DFT results

Compound & Symmetry & Case & Method & Remark & Static permittivity \\
\hline
Cs2AgI & P4/mmm & - & DFT (PBEsol) & - & 9 \\
GaSiO$_3$ & P$\bar{3}$1m & - & r2SCAN+D4 & - & 8 \\
tetrarooseveltite (bismuth orthoarsenate) & - & - & r2SCAN+D3(BJ)-ATM & - & 31 \\
BeZn3Te4 & P-4m2 & +2.4% biaxial strain in the (100) plane, other dimensions held & DFT (PBEsol) & - & 11 \\
Y2ScAg3O6 & C2/m & - & DFT (PBEsol) & - & 12 \\
caesium peroxide & Cmce & +2.25% [010] uniaxial strain, lateral dimensions fixed & r2SCAN meta-GGA & - & 9 \\
ZnCd3S4 & P-43m & - & r2SCAN meta-GGA & - & 9 \\
Al$_3$Ag$_2$CuO$_6$ & C2/m & - & DFT (PBEsol) & - & 10 \\
MgCa$_3$F$_8$ & Immm & cell parameters taken from MgCd$_3$F$_8$ & DFT (PBEsol) & - & 7 \\
K$_2$Mg$_2$PBi & P4mm & - & DFT (PBEsol) & doubtful & 14 \\
tetragonal caesium azide & I4/mcm & - & r2SCAN meta-GGA & - & 6 \\
Sn3GeO8 & P-4m2 & at 2.5 GPa & DFT (PBEsol) & - & 14 \\
BaLa2TiO6 & R3 & - & DFT (PBEsol) & - & 27 \\
Ca3Ga2O6 & I4/mmm & at 3 GPa & r2SCAN meta-GGA & - & 28 \\
MoScN$_3$ & Ama2 & - & DFT (PBEsol) & doubtful & 34 \\
Cu6AsN & Fm-3m & - & r2SCAN meta-GGA & doubtful & 10 \\